Calculated properties

NaCl-type LaO; r²SCAN; mass that the first step takes up as Al: 2.5 %
Sc4C2S in Cmcm; r²SCAN; mass that the first step takes up as Al: 4.0 %